Simulation summary

Q: What does LAK ΔSCF on r2SCAN geometries give for an O atom (of a hydroxyl; neighbours Zn at 2.02 Å (which has 3 O), Zn at 2.14 Å (5 O), In at 2.37 Å (6 O); H at 0.966 Å; 0.97 Å from the defect) at interstitial H (charge -1; as a hydroxyl; nearest metals Zn at 2.5 Å, Ga at 2.7 Å, Zn at 2.7 Å, In at 2.8 Å and Zn at 2.8 Å) in amorphous InGaZnO4 (remark: a learned potential made the glass; metals trap two of the electrons, and in HSE06 such forms are almost never as stable as charge +1; includes a lasting rearrangement of the glass; without the cell's charged background, about 0.2 eV higher per unit of positive charge)?
A: The EB(O 1s) − ⟨EB(O 1s, defect-free film)⟩ is 1.13 eV.